Relaxed structures from a DFT study of Sc on Si's site at the C core of the Frank partial of vacancy type in SiC (P63mc)

They can include metastable forms and reference structures, such as a clean host or a free molecule. Learned potentials proposed many of the starting structures, and made any amorphous part.

The defect in the dipole's cell (C360ScSi359, charge -1), relaxed in r2SCAN:
720
Lattice="15.9459 -19.0004 0.0069 16.0182 19.0004 0.1043 0 0 12.3107" pbc="T T T"
Si 19.473 -8.435 0.048
C 14.195 -6.484 0.049
C 21.252 -8.999 0.052
C 19.481 -6.547 0.071
Si 15.98 -5.922 0.067
Si 21.236 -5.868 0.074
C 16.032 -4.053 0.102
C 21.256 -4.001 0.093
C 10.705 -3.603 0.076
Si 17.797 -3.434 0.108
Si 12.62 -3.319 0.098
C 17.888 -1.564 0.148
Si 21.365 -0.914 0.15
C 8.984 2.835 0.122
Si 21.251 3.992 0.146
C 10.692 5.58 0.118
Si 7.119 5.737 0.068
C 16.013 5.928 0.124
C 21.278 5.853 0.106
Si 12.455 6.36 0.12
Si 17.77 6.569 0.116
C 7.126 7.648 0.066
C 12.467 8.245 0.097
C 17.768 8.462 0.091
Si 10.659 8.672 0.088
Si 15.99 9.075 0.091
C 10.662 10.557 0.066
C 12.932 -1.562 0.157
Sc 10.889 -1.144 0.192
Si 16.141 -0.938 0.155
C 16.135 0.929 0.191
Si 14.393 1.544 0.204
Si 19.544 1.551 0.221
C 14.299 3.408 0.163
C 19.497 3.422 0.156
Si 10.744 3.699 0.16
Si 16.033 4.053 0.153
C 11.054 0.941 0.304
C 21.282 0.916 0.304
Si 9.246 0.977 0.427
Si 6.34 0.235 1.228
C 4.473 -0.359 1.346
C 25.259 0.462 1.343
C 7.943 -3.339 1.411
C 2.614 -2.904 1.446
Si 4.443 -2.306 1.423
Si 0.783 0.323 1.425
C 16.778 -16.753 1.469
C 18.615 -14.201 1.52
C 13.232 -14.035 1.5
Si 15.03 -13.485 1.513
Si 20.406 -13.521 1.549
C 15.04 -11.567 1.542
C 9.73 -11.092 1.517
Si 13.284 -10.815 1.536
C 7.943 -8.379 1.5
Si 11.51 -8.129 1.535
C 6.147 -5.684 1.478
Si 7.95 -5.227 1.466
Si 24.232 -1.105 1.538
C 30.886 -0.306 1.536
Si 27.184 0.533 1.477
C 6.338 2.284 1.482
Si 2.662 2.876 1.47
C 20.399 -11.59 1.575
Si 18.607 -10.997 1.562
C 18.597 -9.097 1.581
C 13.262 -8.922 1.554
C 23.924 -8.753 1.601
Si 16.829 -8.454 1.576
Si 22.118 -8.31 1.596
C 16.844 -6.566 1.602
C 22.118 -6.441 1.609
C 11.514 -6.242 1.552
Si 18.61 -5.936 1.613
Si 13.341 -5.828 1.595
Si 23.865 -5.715 1.6
C 18.65 -4.064 1.641
C 13.408 -3.992 1.65
C 23.846 -3.893 1.597
Si 20.399 -3.405 1.641
Si 25.498 -2.98 1.591
C 29.105 -2.935 1.566
C 27.364 2.524 1.561
Si 29.186 3.029 1.574
Si 8.041 3.291 1.63
Si 23.879 3.803 1.576
C 8.029 5.209 1.619
C 23.934 5.65 1.588
Si 25.755 6.01 1.601
Si 9.78 6.082 1.644
Si 20.415 6.509 1.644
C 9.797 7.972 1.628
Si 7.983 8.366 1.606
C 15.123 8.42 1.635
C 20.416 8.391 1.623
Si 23.994 8.731 1.608
Si 13.327 8.934 1.631
Si 18.653 9.076 1.626
C 13.317 10.837 1.608
C 18.637 10.974 1.608
Si 11.508 11.292 1.602
Si 22.194 11.414 1.603
Si 16.853 11.631 1.605
C 11.493 13.209 1.589
C 16.833 13.554 1.584
Si 13.213 14.084 1.58
Si 18.63 14.173 1.578
Si 14.966 16.754 1.554
Si 15.189 -3.406 1.653
Si 9.733 -2.99 1.696
C 15.32 -1.548 1.719
C 20.5 -1.544 1.683
Si 13.582 -0.914 1.706
Si 18.74 -0.938 1.693
Si 16.964 1.56 1.73
C 11.692 3.317 1.724
C 16.901 3.438 1.695
C 22.096 3.362 1.689
Si 13.413 3.982 1.7
Si 18.644 4.055 1.69
C 13.375 5.838 1.664
C 18.643 5.931 1.658
Si 15.125 6.532 1.658
C 13.586 0.929 1.759
C 18.704 0.928 1.751
Si 11.832 1.485 1.797
Si 22.17 1.516 1.881
C 9.74 -1.21 2.029
C 8.682 -0.069 2.118
C 7.208 -0.533 2.656
Si 24.479 1.277 2.829
Si 7.162 -2.496 2.912
Si 3.557 0.302 2.92
C 14.038 -16.69 3.004
Si 15.871 -16.097 3.014
C 15.911 -14.171 3.047
Si 12.382 -13.293 3.043
Si 8.843 -7.841 3.042
C 8.825 -5.945 3.022
Si 5.303 -4.945 3.01
C 5.327 -3.005 2.975
C 1.707 -0.326 2.956
C 28.056 -0.269 3.039
C 3.58 2.236 3.002
Si 5.402 2.905 3.029
Si 17.712 -13.556 3.063
C 17.716 -11.637 3.093
C 12.383 -11.379 3.07
Si 15.942 -10.968 3.087
Si 21.264 -10.889 3.122
Si 10.637 -10.56 3.059
C 15.935 -9.073 3.108
C 21.252 -8.999 3.129
C 10.599 -8.668 3.069
Si 14.178 -8.363 3.101
Si 19.473 -8.436 3.126
Si 24.797 -8.047 3.141
C 14.198 -6.489 3.13
C 19.482 -6.548 3.148
C 24.799 -6.174 3.138
Si 15.983 -5.927 3.146
Si 10.657 -5.564 3.099
Si 26.519 -5.274 3.134
Si 22.993 -3.318 3.135
C 26.493 -3.342 3.127
Si 28.155 -2.336 3.099
C 23.161 -1.422 3.109
Si 29.956 0.356 3.072
C 24.7 3.096 3.093
Si 26.544 3.329 3.11
C 5.38 4.87 3.081
C 26.601 5.252 3.135
Si 7.119 5.739 3.144
Si 23.076 6.334 3.139
C 7.126 7.65 3.142
C 23.077 8.209 3.146
C 10.661 10.558 3.143
C 21.3 10.846 3.146
C 15.971 10.98 3.148
Si 14.171 11.548 3.143
Si 19.534 11.587 3.143
C 14.142 13.491 3.123
C 19.519 13.505 3.122
Si 15.922 14.186 3.119
C 15.894 16.116 3.097
Si 17.718 16.75 3.086
Si 21.236 -5.868 3.151
C 16.039 -4.06 3.183
C 21.256 -4.001 3.171
C 10.704 -3.709 3.16
Si 17.8 -3.436 3.189
Si 12.544 -3.328 3.175
C 17.896 -1.564 3.234
C 12.679 -1.504 3.244
Si 16.156 -0.932 3.244
Si 21.365 -0.914 3.228
C 8.988 2.873 3.206
C 14.304 3.411 3.244
C 19.498 3.423 3.233
Si 10.74 3.743 3.235
Si 21.251 3.992 3.224
Si 16.037 4.055 3.231
C 10.688 5.604 3.197
C 16.014 5.93 3.202
C 21.278 5.853 3.184
Si 12.457 6.369 3.196
Si 17.771 6.571 3.193
C 12.468 8.25 3.175
C 17.768 8.463 3.17
Si 10.658 8.673 3.164
Si 21.32 8.958 3.157
Si 15.99 9.076 3.169
Si 10.953 -0.867 3.339
C 16.14 0.934 3.274
Si 14.399 1.55 3.282
Si 19.545 1.552 3.299
C 11.035 0.922 3.374
C 21.283 0.916 3.381
Si 9.216 1.037 3.497
Si 6.331 0.231 4.312
C 4.474 -0.358 4.433
C 25.26 0.462 4.421
C 16.778 -16.753 4.547
Si 7.966 -5.213 4.543
C 7.993 -3.308 4.491
C 2.615 -2.903 4.525
Si 4.445 -2.306 4.501
Si 0.783 0.324 4.504
Si 2.662 2.876 4.549
C 18.615 -14.201 4.598
C 13.232 -14.035 4.577
Si 15.031 -13.486 4.59
Si 20.406 -13.52 4.627
C 15.04 -11.568 4.62
C 9.731 -11.092 4.595
Si 18.607 -10.997 4.639
Si 13.285 -10.818 4.614
C 13.264 -8.929 4.632
C 7.943 -8.382 4.58
Si 11.513 -8.141 4.616
C 11.519 -6.263 4.635
C 6.16 -5.67 4.556
C 29.105 -2.935 4.644
Si 24.234 -1.105 4.615
C 30.886 -0.306 4.615
Si 27.185 0.533 4.555
C 6.341 2.287 4.562
C 27.365 2.524 4.639
Si 14.966 16.754 4.632
C 20.4 -11.589 4.653
C 18.598 -9.097 4.658
C 23.923 -8.751 4.678
Si 16.829 -8.456 4.654
Si 22.117 -8.309 4.673
C 16.846 -6.568 4.681
C 22.118 -6.44 4.687
Si 18.611 -5.937 4.691
Si 13.339 -5.825 4.667
Si 23.865 -5.715 4.677
C 18.653 -4.065 4.72
C 13.399 -3.978 4.711
C 23.846 -3.893 4.674
Si 15.184 -3.414 4.723
Si 20.401 -3.405 4.719
Si 9.816 -2.993 4.695
Si 25.499 -2.98 4.668
Si 29.186 3.029 4.652
Si 8.038 3.308 4.716
Si 23.88 3.804 4.654
C 8.026 5.22 4.7
C 23.934 5.651 4.666
C 13.374 5.841 4.741
C 18.644 5.933 4.736
Si 25.755 6.009 4.678
Si 9.777 6.093 4.726
Si 15.126 6.534 4.736
Si 20.416 6.51 4.721
C 9.795 7.979 4.708
Si 7.981 8.369 4.684
C 15.123 8.422 4.713
C 20.417 8.392 4.701
Si 23.994 8.73 4.686
Si 13.327 8.937 4.709
Si 18.654 9.078 4.704
C 13.317 10.838 4.686
C 18.638 10.976 4.686
Si 11.508 11.293 4.68
Si 22.2 11.421 4.681
Si 16.854 11.632 4.682
C 11.493 13.21 4.666
C 16.834 13.554 4.662
Si 13.213 14.085 4.658
Si 18.631 14.174 4.655
C 15.283 -1.551 4.769
C 20.504 -1.544 4.762
Si 13.55 -0.913 4.784
Si 18.745 -0.936 4.772
C 13.574 0.929 4.828
C 18.707 0.929 4.83
Si 16.968 1.564 4.809
C 11.686 3.327 4.785
C 16.904 3.441 4.774
C 22.096 3.362 4.767
Si 13.415 3.989 4.774
Si 18.646 4.057 4.768
C 9.959 -1.173 4.919
Si 11.832 1.512 4.879
Si 22.172 1.517 4.958
C 8.766 -0.066 5.139
C 7.275 -0.551 5.699
Si 24.48 1.277 5.906
C 5.339 -3.001 6.049
Si 7.176 -2.501 5.985
C 1.708 -0.325 6.035
Si 3.558 0.304 6.001
C 14.037 -16.69 6.082
Si 15.871 -16.097 6.092
C 15.911 -14.172 6.125
Si 17.712 -13.556 6.141
Si 12.381 -13.294 6.121
C 12.382 -11.381 6.148
Si 10.637 -10.563 6.138
C 10.599 -8.673 6.149
Si 8.845 -7.841 6.119
C 8.83 -5.944 6.099
Si 5.309 -4.943 6.087
C 28.056 -0.269 6.117
C 3.581 2.237 6.08
Si 5.403 2.907 6.109
C 17.716 -11.637 6.171
Si 15.942 -10.968 6.164
Si 21.264 -10.888 6.2
C 15.934 -9.073 6.186
C 21.251 -8.999 6.207
Si 14.177 -8.362 6.178
Si 19.473 -8.436 6.204
Si 24.797 -8.046 6.219
C 14.196 -6.485 6.204
C 19.483 -6.549 6.226
C 24.798 -6.174 6.216
Si 15.982 -5.927 6.222
Si 21.237 -5.868 6.229
Si 10.661 -5.564 6.172
Si 26.519 -5.273 6.212
C 21.259 -4.002 6.249
C 10.711 -3.706 6.221
Si 22.995 -3.319 6.213
C 26.493 -3.342 6.205
Si 28.155 -2.336 6.177
C 23.165 -1.422 6.186
Si 29.956 0.356 6.15
C 24.7 3.095 6.171
Si 26.544 3.329 6.188
C 5.38 4.871 6.16
C 26.601 5.252 6.213
Si 7.117 5.744 6.226
Si 23.076 6.334 6.217
C 7.125 7.652 6.222
C 23.077 8.208 6.224
C 17.768 8.464 6.247
Si 10.658 8.676 6.244
Si 21.321 8.96 6.234
Si 15.99 9.077 6.247
C 10.661 10.559 6.221
C 21.302 10.85 6.222
C 15.971 10.98 6.225
Si 14.171 11.549 6.221
Si 19.535 11.588 6.22
C 14.142 13.492 6.201
C 19.523 13.508 6.198
Si 15.923 14.187 6.196
C 15.895 16.116 6.174
Si 17.719 16.751 6.164
C 16.034 -4.058 6.256
Si 17.798 -3.437 6.263
Si 12.549 -3.328 6.255
C 17.882 -1.564 6.302
C 12.702 -1.505 6.332
Si 16.137 -0.934 6.31
Si 21.37 -0.913 6.304
C 16.135 0.932 6.344
C 8.991 2.866 6.279
C 14.301 3.411 6.317
C 19.499 3.424 6.311
Si 10.739 3.743 6.312
Si 21.253 3.993 6.302
Si 16.037 4.056 6.308
C 10.689 5.604 6.273
C 16.013 5.931 6.279
C 21.279 5.854 6.262
Si 12.458 6.371 6.275
Si 17.771 6.571 6.271
C 12.467 8.251 6.253
Si 10.995 -0.851 6.383
C 11.056 0.937 6.446
Si 14.395 1.55 6.358
Si 19.549 1.553 6.376
C 21.286 0.917 6.459
Si 9.233 1.025 6.562
Si 6.361 0.229 7.384
C 4.488 -0.357 7.504
C 25.259 0.462 7.499
C 16.778 -16.752 7.625
C 6.161 -5.671 7.634
Si 7.968 -5.216 7.622
C 7.997 -3.312 7.568
C 2.62 -2.901 7.6
Si 4.451 -2.304 7.576
Si 0.783 0.324 7.582
Si 27.184 0.533 7.633
C 6.347 2.285 7.638
Si 2.662 2.877 7.626
C 18.615 -14.201 7.676
C 13.232 -14.035 7.655
Si 15.03 -13.486 7.668
Si 20.406 -13.52 7.706
C 15.04 -11.568 7.698
C 20.4 -11.589 7.731
C 9.731 -11.093 7.674
Si 18.607 -10.997 7.718
Si 13.285 -10.818 7.691
C 18.597 -9.097 7.736
C 13.264 -8.928 7.709
Si 16.829 -8.456 7.731
C 7.943 -8.383 7.657
Si 11.513 -8.14 7.694
C 11.518 -6.262 7.712
Si 13.339 -5.825 7.745
Si 9.82 -2.995 7.749
Si 25.499 -2.98 7.747
C 29.105 -2.935 7.721
Si 24.234 -1.105 7.694
C 30.886 -0.306 7.692
C 27.364 2.524 7.717
Si 29.186 3.029 7.73
Si 23.88 3.804 7.732
C 23.934 5.651 7.744
C 11.493 13.21 7.744
C 16.835 13.555 7.738
Si 13.213 14.085 7.736
Si 18.633 14.175 7.732
Si 14.966 16.754 7.71
C 23.924 -8.751 7.757
Si 22.118 -8.309 7.751
C 16.846 -6.568 7.756
C 22.118 -6.44 7.765
Si 18.611 -5.937 7.767
Si 23.865 -5.715 7.756
C 18.653 -4.065 7.793
C 13.399 -3.979 7.789
C 23.846 -3.893 7.753
Si 15.185 -3.414 7.801
Si 20.401 -3.405 7.795
C 15.288 -1.551 7.845
C 20.505 -1.544 7.833
Si 18.747 -0.936 7.841
Si 8.043 3.303 7.793
C 16.903 3.441 7.848
C 22.096 3.362 7.845
Si 18.646 4.057 7.845
C 8.028 5.216 7.776
C 13.375 5.842 7.818
C 18.644 5.933 7.813
Si 25.755 6.009 7.757
Si 9.778 6.09 7.806
Si 15.126 6.534 7.814
Si 20.416 6.51 7.798
C 9.796 7.977 7.786
Si 7.981 8.368 7.763
C 15.123 8.422 7.79
C 20.417 8.392 7.776
Si 23.994 8.729 7.764
Si 13.327 8.936 7.788
Si 18.654 9.078 7.781
C 13.317 10.838 7.764
C 18.638 10.976 7.762
Si 11.508 11.293 7.758
Si 22.2 11.42 7.759
Si 16.854 11.632 7.76
C 9.959 -1.168 7.896
Si 13.556 -0.913 7.873
C 13.58 0.929 7.907
C 18.707 0.929 7.902
Si 16.967 1.565 7.882
C 11.688 3.328 7.861
Si 13.416 3.989 7.852
Si 11.84 1.515 7.962
Si 22.172 1.517 8.037
C 8.772 -0.068 8.199
C 7.285 -0.564 8.77
Si 24.479 1.277 8.985
C 5.336 -3.004 9.125
Si 7.176 -2.511 9.065
C 1.711 -0.325 9.11
Si 3.564 0.304 9.075
C 14.037 -16.69 9.159
Si 15.871 -16.097 9.169
C 15.911 -14.171 9.203
Si 17.712 -13.556 9.218
Si 12.382 -13.293 9.199
C 17.715 -11.637 9.249
C 12.383 -11.379 9.226
Si 15.942 -10.967 9.242
Si 10.637 -10.56 9.217
C 10.6 -8.669 9.229
Si 8.844 -7.842 9.197
C 8.826 -5.948 9.178
Si 10.656 -5.563 9.248
Si 5.307 -4.947 9.166
C 28.056 -0.269 9.194
Si 29.956 0.356 9.228
C 3.582 2.237 9.156
Si 5.405 2.904 9.186
C 24.7 3.096 9.249
C 5.381 4.869 9.238
Si 17.721 16.751 9.24
Si 21.264 -10.889 9.278
C 15.935 -9.073 9.263
C 21.252 -8.999 9.285
Si 14.177 -8.363 9.254
Si 19.473 -8.436 9.281
Si 24.797 -8.047 9.297
C 14.198 -6.489 9.278
C 19.482 -6.548 9.304
C 24.799 -6.174 9.294
Si 15.983 -5.927 9.298
Si 21.236 -5.868 9.307
Si 26.519 -5.273 9.29
C 16.04 -4.06 9.33
C 21.256 -4.001 9.326
C 10.702 -3.706 9.286
Si 17.801 -3.436 9.337
Si 12.546 -3.326 9.333
Si 22.993 -3.318 9.29
C 26.493 -3.342 9.283
Si 28.155 -2.336 9.255
C 23.161 -1.422 9.264
Si 26.544 3.329 9.266
C 26.601 5.252 9.291
Si 7.12 5.739 9.304
C 21.278 5.853 9.339
Si 23.076 6.334 9.295
Si 17.771 6.57 9.349
C 7.126 7.649 9.3
C 12.468 8.248 9.331
C 23.077 8.209 9.302
C 17.768 8.463 9.324
Si 10.659 8.673 9.323
Si 21.32 8.957 9.311
Si 15.99 9.076 9.325
C 10.662 10.557 9.299
C 21.3 10.845 9.298
C 15.971 10.98 9.303
Si 14.171 11.548 9.299
Si 19.534 11.587 9.297
C 14.143 13.491 9.278
C 19.521 13.506 9.275
Si 15.923 14.187 9.273
C 15.896 16.117 9.251
C 17.901 -1.564 9.37
C 12.689 -1.505 9.408
Si 10.961 -0.859 9.414
Si 16.163 -0.931 9.374
Si 21.365 -0.914 9.382
C 16.14 0.934 9.417
Si 14.398 1.551 9.437
C 8.993 2.861 9.353
C 14.302 3.411 9.392
C 19.497 3.423 9.389
Si 10.742 3.734 9.393
Si 21.251 3.992 9.38
Si 16.036 4.055 9.385
C 10.69 5.598 9.352
C 16.013 5.93 9.356
Si 12.458 6.367 9.355
C 11.057 0.927 9.516
C 21.282 0.916 9.536
Si 19.544 1.551 9.454
Si 9.237 1.016 9.64
Si 6.364 0.228 10.466
C 7.951 -3.355 10.649
C 4.486 -0.358 10.579
C 25.259 0.462 10.576
C 16.778 -16.753 10.702
C 13.231 -14.034 10.733
Si 15.03 -13.485 10.746
C 7.943 -8.379 10.738
C 6.147 -5.687 10.713
Si 7.952 -5.235 10.702
C 2.617 -2.902 10.677
Si 4.448 -2.306 10.652
C 9.753 -1.194 10.744
Si 0.783 0.323 10.657
Si 27.184 0.533 10.71
C 6.345 2.281 10.716
Si 2.662 2.876 10.703
C 18.615 -14.201 10.753
Si 20.406 -13.52 10.782
C 15.04 -11.566 10.775
C 20.399 -11.589 10.808
C 9.73 -11.092 10.752
Si 18.607 -10.997 10.795
Si 13.284 -10.815 10.769
C 18.597 -9.096 10.814
C 13.262 -8.922 10.787
C 23.924 -8.753 10.834
Si 16.829 -8.454 10.809
Si 22.118 -8.31 10.829
Si 11.51 -8.128 10.775
C 16.844 -6.566 10.835
C 22.118 -6.441 10.843
C 11.514 -6.241 10.795
Si 18.61 -5.936 10.846
Si 13.342 -5.828 10.817
Si 23.865 -5.715 10.833
C 23.846 -3.893 10.83
Si 9.759 -2.996 10.773
Si 25.498 -2.98 10.824
C 29.105 -2.935 10.799
Si 24.232 -1.105 10.771
C 30.886 -0.306 10.769
C 27.365 2.524 10.795
Si 29.186 3.029 10.807
Si 23.879 3.803 10.809
C 23.934 5.65 10.821
Si 25.754 6.009 10.834
Si 7.983 8.366 10.841
Si 23.994 8.731 10.844
C 13.317 10.836 10.841
C 18.638 10.975 10.839
Si 11.509 11.292 10.835
Si 22.193 11.412 10.837
Si 16.854 11.632 10.837
C 11.494 13.209 10.822
C 16.834 13.554 10.816
Si 13.213 14.084 10.814
Si 18.631 14.173 10.81
Si 14.966 16.754 10.787
C 18.65 -4.063 10.873
C 13.409 -3.991 10.851
Si 15.192 -3.406 10.871
Si 20.399 -3.405 10.874
C 15.332 -1.549 10.892
C 20.501 -1.544 10.915
Si 13.597 -0.916 10.938
Si 18.741 -0.938 10.923
Si 8.044 3.291 10.871
C 11.689 3.303 10.934
C 16.901 3.438 10.928
C 22.095 3.361 10.923
Si 13.41 3.977 10.929
Si 18.643 4.055 10.923
C 8.03 5.209 10.854
C 13.374 5.834 10.896
C 18.643 5.931 10.891
Si 9.781 6.081 10.886
Si 15.124 6.531 10.892
Si 20.415 6.509 10.876
C 9.797 7.971 10.864
C 15.123 8.419 10.868
C 20.417 8.391 10.854
Si 13.327 8.934 10.866
Si 18.653 9.076 10.859
C 13.587 0.927 10.979
C 18.704 0.928 10.982
Si 16.963 1.56 10.962
Si 11.829 1.469 11.061
Si 22.17 1.516 11.114
C 8.762 -0.107 11.294
C 7.258 -0.578 11.862
Si 7.154 -2.527 12.14
Si 3.559 0.303 12.15
Si 24.479 1.277 12.063
C 14.038 -16.69 12.237
Si 15.871 -16.097 12.246
Si 5.299 -4.953 12.243
C 5.321 -3.011 12.205
C 1.708 -0.325 12.186
C 3.581 2.236 12.233
C 15.911 -14.171 12.28
Si 17.712 -13.556 12.296
Si 12.382 -13.292 12.276
C 17.715 -11.636 12.326
C 12.382 -11.378 12.303
Si 15.941 -10.966 12.32
Si 10.637 -10.56 12.293
C 15.934 -9.072 12.341
C 10.599 -8.669 12.304
Si 14.177 -8.359 12.333
Si 8.852 -7.834 12.276
C 8.837 -5.931 12.257
Si 10.661 -5.505 12.331
Si 28.155 -2.336 12.333
C 23.161 -1.422 12.342
C 28.056 -0.269 12.272
Si 29.956 0.356 12.305
Si 5.403 2.905 12.262
C 24.7 3.095 12.327
Si 26.544 3.329 12.344
C 5.38 4.87 12.314
C 15.895 16.116 12.329
Si 17.719 16.75 12.318
Si 21.264 -10.889 12.355
Si 24.798 -8.047 12.374
C 24.799 -6.175 12.371
Si 26.519 -5.274 12.367
Si 22.993 -3.318 12.368
C 26.493 -3.342 12.36
C 26.601 5.252 12.368
Si 23.075 6.333 12.372
C 23.076 8.207 12.379
Si 21.318 8.955 12.39
C 21.297 10.842 12.378
C 15.971 10.979 12.38
Si 14.171 11.548 12.376
Si 19.532 11.585 12.375
C 14.142 13.491 12.356
C 19.515 13.503 12.354
Si 15.923 14.186 12.351
